Computed values

We ran DD-RSH-CAM on KNaCdSnS4 (space group I-4, #82) and found that its calculated smallest direct gap is 3.791 eV.
When rhombohedral LaAlO3 (space group R-3c) (+1.2% shear strain between [1-100] and [11-20]) is calculated with r²SCAN, the energy relative to the unstrained cell is 0.473 meV/atom and the shear stress is 1.356 GPa.
We ran GGA-PBEsol on V7Fe (space group I4/mmm, #139) and found that its elastic constant C33 is 336.9 GPa, its elastic constant C44 is 36.17 GPa, its Poisson's ratio (Hill average) is 0.380, its longitudinal speed of sound in a polycrystal is 6.448 km/s, its transverse speed of sound in a polycrystal is 2.836 km/s and its elastic Debye temperature is 411.6 K.
When Sc4HfTaCo6 (space group I4/mmm, #139) is calculated with GGA-PBEsol, the magnetic moment is 0.20 μB/atom.
We ran RS-DDH on NaAlAg2Cl6 (space group R3, #146) (6 GPa) and found that its calculated band gap is 5.58 eV.
We ran r²SCAN on Co3GeTe4 (space group I-42m, #121) and found that its volume is 26.8 Å³/atom.
When HgZn5S5Se (space group P3m1, #156) is calculated with GGA-PBEsol, the lattice constant a is 3.866 Å, the lattice constant c is 19.20 Å, the density is 5.122 g/cm³ and the mean distance to the nearest neighbour is 2.347 Å.
When C4H12F4O2Te2Pb2 (space group P-1, #2) (4.5 GPa) is calculated with SG4, the hole mass (harmonic mean over directions) is 1.668 m_e.
We ran r²SCAN on Ti2NbAl9 (space group C2/m) and found that its shortest distance from Nb to its first shell of neighbours is 2.715 Å and its longest distance from Nb to its first shell of neighbours is 2.879 Å.
When Ti2MoSiGe5 (space group C2, #5) is calculated with HSE06, the volume is 15.0 Å³/atom.
We ran PET-OMAD-S+D3(BJ) (machine-learned potential) on Li2SnI4 (space group P-1, #2) (P-1-ordered) and found that its bulk modulus is 22 GPa.
When Zr2W2N3 (space group C2/m, #12) (uniaxially strained by -1.6% along [100]) is calculated with r²SCAN, the volume is 12.3 Å³/atom.